Calculated properties

[r²SCAN] hexagonal Au2BaPd3 (P6/mmm, hexagonal): states at Fermi level with spin-orbit coupling = 0.55 per eV per atom
[r²SCAN] Sc14ZrAl (Amm2): field gradient Vzz (Zr) = 3.90 ×10²¹ V/m², field gradient's asymmetry (Zr) = 0.36, quadrupole coupling size (Zr) = 16.6 MHz, highest NQR line (Zr) = 4.86 MHz, field gradient Vzz (Al) = -2.43 ×10²¹ V/m², field gradient's asymmetry (Al) = 0.27
[r2SCAN+rVV10] rhombohedral Ca3Cl8Ge (R-3m, rhombohedral): distance to the next valence band = 1.17 eV
[r2SCAN+U] RbLiNpBr5 (C2/c): sizes of spin moments (with spin-orbit coupling, Np) = 3.65 μB
[HSE06] triclinic C22H20CdN6O10 (P-1, triclinic): calculated band gap = 3.3 eV
[r²SCAN] trigonal Ag4In2Mg3Zn2 (P-3m1, trigonal): electrons per atom (filled shells, In 5p) = 2.7, band centre from the Fermi level (filled shells, In 5p) = -3.23 eV
[r²SCAN] trigonal BaO6TeTi (P-31c, trigonal): distance to the next valence band = 0.04 eV
[r2SCAN+U+rVV10] monoclinic CaCl6MnRb (C2, monoclinic): calculated band gap = 0.8 eV
[r²SCAN] Fe2Si (Cmcm): resistivity times mean free path along worst axis = 8.91 ×10⁻¹⁶ Ω m², spin polarisation of current = 46 %
[r²SCAN] YZn9In2 (R-3m): electrons per atom (filled shells, In 5p) = 2.9, band centre from the Fermi level (filled shells, In 5p) = -3.83 eV
[r²SCAN] monoclinic FePd6 (C2/m, monoclinic): mean Bader basin volume (Fe) = 10.7 Å³, mean Bader basin volume (Pd) = 15.3 Å³
[r²SCAN] ScZrPt4Si2 (Amm2): mean Bader basin volume (Sc) = 10.2 Å³, mean Bader basin volume (Zr) = 12.9 Å³, mean Bader basin volume (Pt) = 20.9 Å³, mean Bader basin volume (Si) = 10.5 Å³
[r²SCAN] UOs2 (Fd-3m): magnetisation = 0.44 T, spin polarisation at Fermi level = 54 %
[r²SCAN] LaFeNi3Cu (P-6m2): unscreened plasma energy of free electrons = 4.06 eV, least unscreened plasma energy over polarisations = 3.39 eV, lowest plasmon = 9.23 eV, plasmonic quality −ε1/ε2 at 633 nm = 0.34, sunlight absorbed by an opaque piece = 38 %, daylight through a 10 nm film = 22 %
[r²SCAN] orthorhombic AgSbZn (Aem2, orthorhombic): mean interband ε2 from 800 to 2500 nm = 9.4
[r²SCAN] cubic RuTa3 (Pm-3n, cubic): mean Bader charge (Ta) = 0.59 e, mean Bader charge (Ru) = -1.78 e
[r²SCAN] tetragonal CCuFeY2 (P4/mmm, tetragonal): interband ε2 (0.5 eV) = 52, interband ε2 (0.75 eV) = 30, interband ε2 (1 eV) = 24, interband ε2 (1.25 eV) = 13, interband ε2 (1.5 eV) = 11, interband ε2 (2 eV) = 16
[r²SCAN] cubic BiCoTi (F-43m, cubic): gap slope with pressure = 7.5 meV/GPa, calculated gap slope with log volume = -1.01 eV, calculated least direct gap slope with log volume = -2.21 eV, hydrostatic bulk modulus = 136 GPa
[r2SCAN+U] trigonal CoF9Ni2Tl3 (P-3m1, trigonal): energy above hull = 0.0 meV/atom, density = 7.69 g/cm³, formation energy with spin-orbit coupling = -2.148 eV/atom
[r2SCAN+rVV10 shifted to the HSE06 gap] orthorhombic AgRbS (Cmcm, orthorhombic): onset of direct absorption at 1 per μm = 3.79 eV, calculated onset above band gap = 0.77 eV, onset of direct absorption at 10 per μm = 4.05 eV, direct absorption at 589 nm = 0.00 per μm, efficiency of an ideal solar cell 0.5 μm thick by direct absorption = 0.3 %
[r²SCAN] monoclinic In5Rh2Ti4 (P2/m, monoclinic): resistivity times mean free path along worst axis = 64.6 ×10⁻¹⁶ Ω m²
[r2SCAN+SOC] tetragonal Au2CaF12 (P-4m2, tetragonal): valence spin splitting = 1 meV, conduction spin splitting = 0.00 meV
[r2SCAN+rVV10] cotunnite (lead chloride) (Pnma, orthorhombic): electron mass (along b) = 0.35 m_e, electron mass (along a) = 0.85 m_e, electron mass (along c) = 2.2 m_e
[HSE06] trigonal CoO6RbTe (P312, trigonal): calculated band gap = 2.2 eV
[r2SCAN+U+rVV10] rhombohedral cesium manganese chloride (R-3m, rhombohedral): mean Bader charge (Cs) = 0.88 e, mean Bader charge (Mn) = 1.45 e, mean Bader charge (Cl) = -0.78 e
[r2SCAN+U] orthorhombic MgNi2O5 (Cmcm, orthorhombic) (remark: metallic, and in good metals electrons carry most of the heat): bulk over shear modulus = 2.36, longitudinal sound speed = 5.77 km/s, transverse sound speed = 3.00 km/s, mean sound speed = 3.36 km/s, Debye temperature = 423 K, minimum lattice thermal conductivity = 1.2 W/(m K)
[r2SCAN+rVV10] monoclinic GdK3P2S8 (P21, monoclinic): electrons per atom (filled shells, K 3p) = 6.0, band centre from the valence band top (filled shells, K 3p) = -13.02 eV, electrons per atom (filled shells, Gd 5d) = 1.8, electrons per atom (filled shells, Gd 4f) = 7.1, band centre from the valence band top (filled shells, Gd 4f) = -4.52 eV, electrons per atom (filled shells, P 3p) = 2.8
[r²SCAN] hexagonal B6C3NbTh2 (P6/mmm, hexagonal): states at the Fermi level per eV per atom of its element (Th 6d) = 0.080, states at the Fermi level per eV per atom of its element (Th 5f) = 0.26, states at the Fermi level per eV per atom of its element (Nb 4d) = 0.63, states at the Fermi level per eV per atom of its element (B 2p) = 0.12, states at the Fermi level per eV per atom of its element (C 2p) = 0.18
[r²SCAN] orthorhombic zirconium disilicide (Cmmm, orthorhombic): elastic constant (C11) = 296 GPa, elastic constant (C12) = 70.3 GPa, elastic constant (C13) = 81.6 GPa, elastic constant (C22) = 188 GPa, elastic constant (C23) = 75.3 GPa, elastic constant (C33) = 252 GPa
[r2SCAN+rVV10 shifted to the HSE06 gap] NaAgSnBr4 (Imma): refractive index at long wavelengths = 2.07, electronic permittivity = 4.29, refractive index at 589 nm = 2.18, birefringence at long wavelengths = 0.025, birefringence at 589 nm = 0.021, Abbe number = 13
[r²SCAN] Na2SrPuO4 (P2/m): distance to the next valence band of its spin = 0.14 eV
[r2SCAN+U] triclinic NiO7P2Zn (P-1, triclinic): mean spins with what they induce (Ni) = 2 μB